Computed values

intermetallic CaYSn2 (P4/mmm), Ge_Sn center, substituted fraction x = 1/16 by r2SCAN => lattice constant a 3.504 Å, lattice constant c 8.811 Å, mean distance from the doped site to its 12 nearest neighbours 3.344 Å, change in volume per atom -0.913 %
WMoS2Te2 (P2/m), two-dimensional structure, 3-layer stack by LDA (remark: doubtful) => electron affinity 3.66 eV
Mg2Si2PAs3 (P1) by PET-OMAD-S (machine-learned potential) => volume 22.6 Å³ per atom
CsCuCdSe2 (cesium copper cadmium selenide) (C2/m), V_Cd^0 center, simulation box of 30 atoms by r2SCAN => mean outward shift of the defect site's first shell of neighbours -0.371 Å, largest shift of a host atom 1.438 Å
intermetallic Sr5Mg4Zn(101) (P4/mmm), 15.9 Å thick layer by r2SCAN (remark: doubtful: it includes the strain energy of another functional's geometry) => surface energy 0.60 J/m²
CdSiSbAs (I212121) by r2SCAN => energy of formation -0.07 eV per atom
Sc2GaAlN4 (scandium gallium aluminum nitride) (P2/m), Pb_Al center, substituted fraction x = 1/4 by mBEEF => theoretical widest gap near the Fermi level 1.931 eV, theoretical gap between filled and empty levels 0.000 eV
RaBiO2I (Cmcm), (100) surface, 9.2 Å film by HSE06 => electron affinity 3.34 eV
RbCl3 (rubidium chloride) (P-1) by PBE0-1/3 => theoretical widest gap near the Fermi level 5.442 eV, theoretical gap between filled and empty levels 5.442 eV
La2SnSe5 (lanthanum tin selenide) (Pbam) by PBEsol => energy of formation -1.45 eV per atom
Ta2CrSe4Te2 (P3m1), Bi substituting for Ta (site 1 of 2), 1 in 8 by r2SCAN+rVV10 => largest spin moment on one atom 2.943 μB
intermetallic TaNi14Zn (P4/mmm), V_Ni^0 center (site 4 of 5), simulation box of 32 atoms by PBEsol => density of states within about 0.4 eV of the Fermi level 1.346 states/eV per atom, spin polarisation near the Fermi level -38.71 %, net spin moment of the cell 9.764 μB, largest spin moment on one atom 0.698 μB
V(001) (Pm-3n), 8.9 Å thick layer by r2SCAN => mean distance to the nearest neighbour 2.412 Å, distance between the film's outermost nuclei 7.368 Å, shortest distance between two atoms 2.234 Å
Y2AuP2O(110) (C2/m), 7.7 Å thick layer by r2SCAN => surface energy 1.21 J/m²
BaPbIn4O8 (barium lead indium oxide) (P2/m) by r2SCAN => mean electron mass 0.61 electron masses
CoPdP (cobalt palladium phosphide) (P4/nmm), (100) surface plane, 3.6 Å thick layer by PBEsol (remark: doubtful) => density of states within about 0.2 eV of the Fermi level 0.756 states/eV per atom
MgZnTe2 (Pnma), (001) surface, 11.5 Å film by PBEsol => electron affinity 3.09 eV
intermetallic Ag8Cu (P-31m) by r2SCAN => theoretical band gap 0.00 eV
intermetallic RhPd, (0001)-oriented slab, film thickness ca. 9 Å, {0001} surface in the underlying hexagonal setting by PBEsol => density of states within about 0.2 eV of the Fermi level 1.666 states/eV per atom
TiCu2Ge (titanium copper germanide) (P4/mmm), O_i^0 center, vs. pure elements, 32 atoms/cell by SevenNet-l3i5 (machine-learned potential) => defect formation energy -2.71 eV
PbSnO3 (lead tin oxide) (C2/m), (100) surface plane, 12.6 Å thick layer by r2SCAN => ionization potential 6.81 eV
NaSr4B3N6 (Im-3m), V_N^0 center, vs. pure elements, 28 atoms/cell by PET-OMat-S (machine-learned potential) => defect formation energy 3.10 eV
intermetallic Fe2Co2Al(0001) (R-3m), 12.4 Å thick layer by TASK => work function 3.77 eV
MgS (magnesium sulfide) (Pmmn), V_Mg^0 center (site 2 of 2), simulation box of 72 atoms by PBEsol => theoretical widest gap near the Fermi level 2.725 eV, theoretical gap between filled and empty levels 0.000 eV